Simulation summary

Within hybrid DFT (HSE06), a (100)-oriented surface of EuAu2Ge2 (I4/mmm) (thickness t = 6.6 Å) is found to have a work function of 4.23 eV.
Within hybrid DFT (HSE06), a (110) surface slab of MgRuGa (around 14 angstroms thick, outermost gallium swapped out for aluminum) is found to have a work function of 4.26 eV.
A (100) surface slab of Sc2Te (around 8 angstroms thick, outermost scandium swapped out for indium) was studied in vdW-DF3-opt1, where its work function equals 4.22 eV.
Within r2SCAN+D4, a (001)-oriented surface of Cu2In (Cmcm) (thickness t = 6.4 Å) is found to have a work function of 4.44 eV.
A (110)-oriented surface of Cs2TlMnCl6 (Fm-3m) (thickness t = 14.9 Å) was studied in DFT-LDA, where its work function equals 5.34 eV.
A (110)-oriented surface of MgCu2In (Fm-3m) (thickness t = 6.6 Å) was studied in DFT (PBEsol), where its work function equals 4.35 eV.
Within TM, a (100)-oriented surface of HfGa2 (Cmmm) (thickness t = 7.9 Å) is found to have a work function of 4.31 eV.
Within DFT (r2SCAN), a 2D sheet of NbW2S4Te2 (Cm) (layer count 2) is found to have a work function of 5.48 eV.
A (110)-oriented surface of V3CoNi2 (P4/mmm) (thickness t = 8.9 Å) was studied in DFT (r2SCAN), where its work function equals 4.40 eV.
A (10-10)-oriented surface of ZrPd2Sb (P6_3/mmc) (thickness t = 11.5 Å) was studied in DFT (PBEsol), where its work function equals 3.95 eV.
Within MS0, the (101) surface of AgF2 (I4/mcm) (3.7 Å film) is found to have a work function of 6.66 eV.
Within sX-LDA, the (111) surface of AuCu3-type YTl3 (Pm-3m) (8.1 Å film) is found to have a work function of 3.98 eV.
A (110) surface slab of MnPt2Al (around 12 angstroms thick, outermost aluminum swapped out for zinc) was studied in DFT (r2SCAN), where its work function equals 4.65 eV.
The (001) surface of CaAuAl2 (Cmcm) (14.0 Å film) was studied in DFT (PBEsol), where its work function equals 4.10 eV.
A (10-11)-oriented surface of Nb6Ru7 (R-3m) (thickness t = 8.7 Å) was studied in DFT (PBEsol), where its work function equals 4.16 eV.
A 2D sheet of AgCuS6 (C2/m) (layer count 2) was studied in TM, where its work function equals 5.00 eV.
A (100)-oriented surface of Nb8Ni (I4/mmm) (thickness t = 19.1 Å) was studied in HISS, where its work function equals 3.58 eV.
The (0001) surface of FeRh4Si2 (R-3m) (6.6 Å film) was studied in DFT (r2SCAN), where its work function equals 4.57 eV.
Within BEEF-vdW, a (10-10) surface slab of Mg2Eu (around 11 angstroms thick, outermost europium swapped out for strontium) is found to have a work function of 3.01 eV.
A (10-11)-oriented surface of Ir2Pd3 (R-3m) (thickness t = 9.4 Å) was studied in DFT (r2SCAN), where its work function equals 5.03 eV.
A (001)-oriented surface of NiSeS (P2_13) (thickness t = 14.2 Å) was studied in MS-B86bl, where its work function equals 4.77 eV.
A (110) surface slab of TiTa2Ru4Al (film thickness ~9 Å) was studied in DFT-LDA, where its work function equals 4.57 eV.
The (11-20) surface of PtCu2 (P-3m1) (6.7 Å film) was studied in hybrid DFT (HSE06), where its work function equals 4.46 eV.
Within DFT (PBEsol), a (100)-oriented surface of WRuNi2 (I4/mmm) (thickness t = 7.3 Å) is found to have a work function of 4.73 eV.
A (100)-oriented surface of PtNi2 (C2/m) (thickness t = 15.4 Å) was studied in DFT (r2SCAN), where its work function equals 4.57 eV.
Within DFT (PBEsol), the (101) surface of NiCuIn4 (P4/mmm) (10.7 Å film) is found to have a work function of 4.06 eV.
Within hybrid DFT (HSE06), a (010)-oriented surface of Mn2Fe3Pd (C2/m) (thickness t = 3.5 Å) is found to have a work function of 4.16 eV.
A (010)-oriented surface of CoCu7 (P2_1/m) (thickness t = 6.2 Å) was studied in HSEsol (remark: doubtful), where its work function equals 4.41 eV.
A (110)-oriented surface of Sc2PdAg (P4/mmm) (thickness t = 14.1 Å) was studied in hybrid DFT (HSE06), where its work function equals 3.50 eV.
Within DFT (r2SCAN), a (001)-oriented surface of MnCoPt2Ni2 (P2/m) (thickness t = 12.7 Å) is found to have a work function of 4.85 eV.
A (10-10) surface slab of Ni2InGa2 (approximately 11 Å thick, indexed in the ordered unit cell, with Al on the outermost Ga sites) was studied in DFT (PBEsol), where its work function equals 4.74 eV.
Within DFT-LDA, a (110) film of CaZnIn4 (about 13 Å thick (on the ordered crystal's own axes), with Mg for the outermost Ca) is found to have a work function of 3.97 eV.